scalar-relativistic PBE0 run on free pair of neutral nickel and zinc atoms, lowest electronic state found, relative to the separate atoms (remark: not checked against measurements) finished: interaction energy (2 Å apart) = -0.075 eV, interaction energy (2.2 Å apart) = -0.583 eV
GGA-PBEsol run on Ga-substituted wurtzite Al0.75Sc0.25N (8.33% cation-site substitution), (0001) film at 0% biaxial strain, one quasi-random Al32Sc12Ga4N48 cell (remark: not checked against measurements) finished: lattice constant a = 3.229 Å, lattice constant c = 5.021 Å
PBE0-D4//rev-vdW-DF2 run on solid C6H18SSi2 (SMILES C[Si](C)(C)S[Si](C)(C)C), molecular crystal, space group C2/c, 2 formula units per primitive cell (remark: the same calculation in rev-vdW-DF2 missed its lab check on differences between like compounds; melting and decomposition are ignored) finished: log10 of the vapor pressure in Pa (-25 °C) = 1.2, log10 of the vapor pressure in Pa (25 °C) = 3.6, log10 of the vapor pressure in Pa (75 °C) = 5.3, sublimation temperature at a vapor pressure of 1 Torr = 265 K
ωB97M-V//PBE0-D3(BJ) run on gaseous Bi(NMe2)2 finished: ground-state spin multiplicity = 2
r²SCAN run on wurtzite gallium nitride, substitutional gold on the gallium site, net spin 2 μB at charge 0 and 1 μB at charge -1 (remark: such values missed their lab check) finished: emission width at 0 K (electron capture at charge 0) = 0.31 eV, emission width at 0 K (hole capture at charge -1) = 0.31 eV
CCSD(T) with measured sublimation enthalpies run on reaction Ru(C6H6)(tmm)(g) + 2 (CH3)3CNH2(g) → Ru(s) + 8 C2H4(g) + 2 HCN(g), tmm: trimethylenemethane finished: reaction enthalpy at 298 K = 6.60 eV
r²SCAN run on monoclinic hafnia in P21/c, #14, titanium at an interstitial site, charge +2, atom: O with 1 Ti at 1.93 Å and 3 Hf at 2.16 to 2.25 Å, 1.9 Å from the defect (remark: the ground state's spin is unsure) finished: Bader charge of O (ground state) = -1.31 e, change in the Bader charge of O (from the perfect crystal) = -0.02 e
RPBE run on regular gallium-oxygen bond near the interface of amorphous Al2O3 on amorphous InGa3Zn2O8, 1.3 Å into the amorphous Al2O3 from interface 1, total charge 0, reaction: among the atoms of Ga-O + H2, a step that breaks H-H and forms O-H and Al-H (remark: one path at one site in one model; not checked against measurements) finished: reaction energy (final less initial state) = 0.83 eV
transition-state theory on rev-vdW-DF2//r²SCAN+rVV10 (no better than guessing on published processes) run on pristine W(110) compared to a-SiO2 with a surface OH density of 4.1 per nm², initial uptake of HfCl4 after the inhibitor 2,2,6,6-tetramethyl-3,5-heptanedione (enol) (100 Pa; a full layer wherever it stays), precursor at 10 Pa (remark: this method missed its lab check on sticking probabilities; first steps on ideal surfaces, not a film's selectivity; one patch of a glass that a learned potential made; the slab has a lower form; this approach missed its lab check on selectivity; uptake on SiO2 is rough; uptake on W(110) is rough) finished: log10 of the uptake rate on W(110) over that on SiO2 (150 °C) = -10.2, log10 of the uptake rate on W(110) over that on SiO2 (250 °C) = -8.8
rev-vdW-DF2 run on dissociation of adsorbed IrH(PF3) into adsorbed Ir(PF3) and an adsorbed H atom on Si-terminated IrSi(011) (axes b < a < c) (remark: this method missed its lab check) finished: activation barrier from the adsorbed reactant = 0.85 eV
RPBE//r²SCAN+rVV10 run on Cu(111) with a terrace H density of 1.1 per nm², etch step *Cu + *H → CuH(g) (the Cu is an adatom, and takes H from the terrace), 0.88 nm² cell (remark: not checked against measurements) finished: reaction energy (to the separated products) = 1.77 eV
HSE06 on r²SCAN geometries run on amorphous oxide with a metal composition of In:Ga:Zn = 2:1:3, O atom (neighbours Ga at 1.90 Å (which has 4 O), Zn at 2.00 Å (4 O), Zn at 2.10 Å (4 O), In at 2.20 Å (3 O); 3.19 Å from the defect) at an O vacancy (charge +1; the missing O was bonded to 2 In and 2 Zn; nearest metals In at 1.9 Å, Zn at 2.1 Å, In at 2.4 Å, Zn at 2.5 Å and Zn at 3.5 Å) (remark: a learned potential made the glass; this form is never the stable one in HSE06) finished: net s spin on the atom (in its PAW sphere) = 0.006 electrons, net p spin on the atom (in its PAW sphere) = 0.049 electrons